DFT results

compound  space group  case  functional  work function φ [eV]
W2Mo  -  (101) film, about 12 Å thick ({310} on the underlying cubic axes), with Ta for the outermost W  DFT-PBEsol  3.87
Fe8Co2Si  C2/m  (100) surface plane, t_film = 20.6 Å  HISS  4.15
PtNi2Cu3  Cm  (010) surface plane, t_film = 6.5 Å  vdW-DF-C09  4.47
Sc2W2C3  C2/m  (001) surface, 5.2 Å film  HSE12  4.81
RuIr2NiAl4  P4mm  (110) surface plane, t_film = 8.4 Å  DFT-PBEsol  4.97
Pd2NiTe4  C2/m  (010) surface, 10.2 Å film  DFT-PBEsol  4.68
Ti6AuAs2  P-62m  (10-10) surface plane, t_film = 18.2 Å  DFT-r2SCAN  4.05
La4InGa2  R-3m  (10-11) surface plane, t_film = 4.5 Å  mBEEF  2.35